Calculated properties

rev-vdW-DF2 predicts that the reaction Al(dmap)Cl2* → Al(dmap)Cl* + Cl* on Al/Cu-terminated θ-CuAl2(101) (dmap: 1-dimethylamino-2-propoxide) has a breaking Al-Cl bond distance at the TS of 4.69 angstrom, an absolute value of the transition-state imaginary frequency, frozen slab of 36 cm⁻¹, a net Bader charge of the adsorbate at the transition state of -0.49 e and a zero-point energy correction to the forward activation energy of -0.02 eV. rev-vdW-DF2 gives the reaction AlCl3* → AlCl2* + Cl* on Al-terminated γ-TiAl(110) precovered with 17.5 F per nm² (1.37 nm² cell) (remark: the layer has a lower arrangement that the search missed; the saddle has no imaginary mode on a rigid slab; the surface itself rearranges; the layer rearranges into a lower form than its reference; the search may have missed a lower arrangement of the layer; may include a further rebuilding of the surface) a breaking Al-Cl bond distance at the TS of 2.46 angstrom, a net Bader charge of the adsorbate at the transition state of 0.09 e and a zero-point energy correction to the forward activation energy of -0.01 eV.